DFT results

At the r2SCAN meta-GGA level, CeHfSi2O8 (I-4m2) shows a modulus of rigidity (G) of 83 GPa and a Young's modulus of 220 GPa.

At the r2SCAN+U level, AgPd7O12 (P2/m, No. 10) shows a modulus of rigidity (G) of 59 GPa and a Young's modulus of 160 GPa.

According to r2SCAN meta-GGA, Ba6Zn2MnHfMo2O18 (I4/mmm, No. 139) has a modulus of rigidity (G) of 75 GPa and a Young's modulus of 191 GPa.

At the r2SCAN+rVV10 level, Ba6Ti3O10(O2)2 (C2/c, No. 15) shows a modulus of rigidity (G) of 58 GPa and a Young's modulus of 147 GPa.

At the r2SCAN meta-GGA level, Hf12Al4C9 (P-31m, No. 162) shows a modulus of rigidity (G) of 102 GPa and a Young's modulus of 256 GPa.

According to r2SCAN+rVV10, GeAs2O7 (P21, No. 4) has a modulus of rigidity (G) of 37 GPa and a Young's modulus of 96 GPa.

According to r2SCAN+rVV10, Hf9Co6Sb10 (P-4, No. 81) has a modulus of rigidity (G) of 63 GPa and a Young's modulus of 160 GPa.

At the r2SCAN meta-GGA level, Si2As2H7 (P21/c, No. 14) shows a modulus of rigidity (G) of 3 GPa and a Young's modulus of 7 GPa.